Computed values

When Ag3 Mn3 Te8 V1 (R-3m, rhombohedral) is calculated with PBEsol, the volume per atom is 24.0 Å3/atom.
We ran PBEsol on Ge1 Re1 (P2₁3, cubic) and found that its volume per atom is 14.6 Å3/atom.